First-principles data

r²SCAN with HSE06 band edges run on H4K2Mg [I4/mmm, #139], Ba incorporated on the K sublattice finished: number of unpaired electrons per defect of charge +1 = 0.00, number of unpaired electrons per defect of charge 0 = 1
PBE0 run on α-alumina [R-3c, #167], defect pair of H in an interstitial position and an O interstitial (remark: the host may rearrange around H_i–O_i(+3); the host may rearrange around O_i(+2)) finished: pairing energy (> 0 is attractive) for H_i[+1] + O_i[+2] ⇌ (H_i-O_i)[+3] = -0.19 eV
r²SCAN with HSE06 band edges run on LaCuTeS [P21/c], Te vacancy, in the growth that favours it most (remark: further charges may be stable) finished: midgap formation energy = 2.34 eV
r²SCAN with HSE06 band edges run on AgGaSiS4 [I-4], Ni on Ga's site (remark: further charges may be stable) finished: number of unpaired electrons per defect of charge +1 = 4, number of unpaired electrons per defect of charge 0 = 3, number of unpaired electrons per defect of charge -1 = 2, number of unpaired electrons per defect of charge -2 = 1
r²SCAN+rVV10 with HSE06 band edges run on 2H-tungsten diselenide, H incorporated on the Se sublattice finished: zero-phonon line (ZPL) for hole capture at q = -1 = 1.01 eV, relaxation energy E_rel (hole capture, initial charge -1) = 0.19 eV, mean phonon energy ħω for hole capture at q = -1 = 55 meV, classical barrier for nonradiative hole capture in charge state -1 = 0.91 eV, luminescence peak if a centre of charge -1 captures a hole radiatively = 0.82 eV, spectral width of the emission at T = 300 K (h⁺ capture, initial q = -1) = 0.27 eV
HSE06 run on Ga0.246In0.754P [F-43m, #216], randomly mixed alloy finished: calculated band-gap energy = 1.66 eV
r²SCAN+rVV10 run on AsNiTe4 [P2/m, #10] finished: exfoliation energy per unit area = 23.7 meV Å⁻², E_exf per atom = 100 meV atom⁻¹, exfoliation energy relative to a lower-energy bulk stacking = 26.7 meV Å⁻², Fermi-level DOS of the isolated layer = 0.56 per eV per atom, monolayer WF = 4.89 eV
HSE06 run on Ba(OH)Br [Pnma], O vacancy (remark: further charges may be stable) finished: trap level E_t − E_v (+2/0) = 2.27 eV, trap depth E_c − E_t (+2/0) = 3.48 eV
r²SCAN with HSE06 band edges run on Mg2S3Sr [P-3m1, #164], Mg-site vacancy, growth conditions giving the lowest defect formation energy (remark: further charges may be stable) finished: midgap formation energy = 0.52 eV
r²SCAN+U run on In2V0.5Ti0.5O5 [Pnma, #62], randomly mixed alloy finished: formation energy = -2.29 eV per atom
r²SCAN with HSE06 band edges run on BBaF2GaO3 [P6_3/m, #176], Mg incorporated on the Ga sublattice (remark: further charges may be stable) finished: trap level E_t − E_v (0/-1) = 2.13 eV, trap depth E_c − E_t (0/-1) = 5.08 eV
r²SCAN with HSE06 band edges run on Ga4O7Sn [Pmn2_1, #31], Ga on the Sn site finished: trap level E_t − E_v (+1/0) = 2.12 eV, trap depth E_c − E_t (+1/0) = 1.78 eV, trap level E_t − E_v (0/-1) = 2.51 eV, trap depth E_c − E_t (0/-1) = 1.39 eV
r²SCAN run on AuLa2Pd3Sn4(112) [P-4m2, #115], PdSn termination above La2PdAuSn2 finished: outward relaxation of surface Sn atoms relative to the slab center = -0.05 Å, outward relaxation of surface Pd atoms relative to the slab center = -0.46 Å
r²SCAN run on BaAg2 [P6/mmm], (10-11) surface, ending in Ag over Ba finished: specific surface energy = 0.52 J/m²
r²SCAN with HSE06 band edges run on Nb2O8ZnZr [P2, #3], F incorporated on the O sublattice, site multiplicity 2, Wyckoff letter e, coordinates 0.28 0.8 0.81 finished: zero-phonon line (ZPL) for hole capture at q = 0 = 4.15 eV, relaxation energy E_rel (hole capture, initial charge 0) = 0.99 eV, mean phonon energy ħω for hole capture at q = 0 = 69 meV, Huang–Rhys factor S (lower bound, hole capture, q = 0) = 14.5, classical barrier for nonradiative hole capture in charge state 0 = 2.52 eV, luminescence peak if a centre of charge 0 captures a hole radiatively = 3.16 eV
r²SCAN run on pentavanadium trisilicide (V5Si3) [P6_3/mcm, #193], P in dilute solid solution (remark: it replaces Si) finished: dissolution enthalpy under solute-saturated conditions = 0.35 eV, solute relaxation volume = -1.7 Å³ per solute atom